First-principles data

Formula & Case & Functional & Remark & Result \\
\hline
α-cristobalite SiO$_2$(101) surface with a single-silanol density of 4.9 nm⁻² & reaction O-H* + SiMe3Cl → O-SiMe3* + HCl (first ligand exchange), 1.63 nm² supercell & rev-vdW-DF2//r2SCAN+rVV10 & r2SCAN+rVV10 missed its lab check on barriers & surface reaction barrier from the adsorbed reactant, E$_{act}$ 1.00 eV; E$_{TS}$ − E(separated reactants) 0.48 eV; reverse barrier from the adsorbed products 0.96 eV; overall activation energy, largest rise from any state to a later one, with desorption included 1.00 eV \\
Si(100)-2×1:Cl, with a single Cl on every dimer atom & reaction AsH3 → AsH2* + H* (opening one of the surface's Si-Si bonds), surface cell area 1.18 nm² & rev-vdW-DF2//r2SCAN+rVV10 & r2SCAN+rVV10 missed its lab check on barriers & E$_{TS}$ − E$_{IS}$, with the adsorbed state as initial state (IS) 1.93 eV; energy of the transition state with respect to the separated reactants 1.79 eV \\
(111) surface of germanium with one Cl atop every top-layer Ge atom & etch step (*Ge)3GeCl + HCl(g) → (*Ge)2GeCl2 + *GeH (HCl breaking the Ge-Ge back bond), 1.25 nm² supercell & RPBE//r2SCAN+rVV10 & r2SCAN+rVV10 missed its lab check on barriers & forward activation barrier starting from the adsorbed reactant 3.13 eV; E$_{TS}$ − E$_{separated}$ reactants 3.18 eV; reverse activation barrier, E$_a$,rev 1.13 eV; effective barrier, defined as the largest rise from any state to a later state 3.18 eV \\
amorphous Si3N4 with 4.3 NH2 and 4.3 NH per nm² & reaction C5HF6O2* + H* → Hhfac at a full inhibitor layer of hexafluoroacetylacetone (enol) (bound by Hhfac + NH2* → C5HO2F6* + NH3; 1.7 per nm²), 1.16 nm² cell & optB88-vdW//r2SCAN+rVV10 & r2SCAN+rVV10 missed its lab check on layers' densities and losses; its edge-sharing tetrahedra may be unusually reactive; one patch of a glass that a learned potential made; the slab has a lower form & energy barrier to reaction 3.62 eV; reaction energy with products adsorbed 3.20 eV; reaction energy after desorption of the gaseous product 4.16 eV; desorption energy E$_{des}$ of the gas-phase product 0.96 eV \\
Si(110) with H termination away from the reaction site & reaction GeH4(g) → GeH3* + H* (dissociative adsorption; GeH3 goes to the Si atom and H to the Ge atom) at two bonded surface atoms (bare Si and bare Ge), 1.25 nm² supercell & rev-vdW-DF2//r2SCAN+rVV10 & r2SCAN+rVV10 missed its lab check on barriers; a lower path may exist; one fragment hasn't reached its own site & surface reaction barrier from the adsorbed reactant, E$_{act}$ 0.58 eV; E$_{TS}$ − E(separated reactants) 0.25 eV; energetic span of the reaction path (largest rise from any state to a later one) 0.58 eV \\
amorphous Al$_2$O$_3$ with 7.2 OH per 100 Å² of surface & reaction O-H* + HfCpCl3 → O-HfCl3* + CpH (HfCpCl3 = trichloro(cyclopentadienyl)hafnium), surface cell area 1.11 nm² & HSE06-D3(BJ)//r2SCAN+rVV10 & r2SCAN+rVV10 missed its lab check on barriers; a higher saddle may lie on the way; includes a surface proton's move; one patch of a glass that a learned potential made; other bonds change too; the slab has a lower form & E$_{TS}$ − E$_{IS}$, with the adsorbed state as initial state (IS) 1.29 eV \\
bare Cu(111) facet & reaction BCl3 → BCl2* + Cl* (dissociative adsorption), 0.88 nm² supercell & r2SCAN+rVV10 & this method missed its lab check on barriers & surface reaction barrier from the adsorbed reactant, E$_{act}$ 0.16 eV; E$_{TS}$ − E(separated reactants) -0.58 eV; barrier for the reverse reaction 0.44 eV; energetic span of the reaction path (largest rise from any state to a later one) 0.16 eV \\
non-crystalline HfO$_2$ with 6.7 OH groups per square nanometre and Ru(EtCp) grafted onto O by reaction of 1,1′-diethylruthenocene with a surface O-H group (EtCpH eliminated) & reaction Ru(EtCp)* + H2 → RuH(EtCp)* + H* (with that H on an atom that held the fragment), surface cell area 1.19 nm² & optB88-vdW//r2SCAN+rVV10 & not checked against measurements; one patch of a glass that a learned potential made; the adsorbed molecule has a nearly broken bond; the reference surface relaxed to a lower form & E$_{TS}$ − E$_{IS}$, with the adsorbed state as initial state (IS) 0.77 eV \\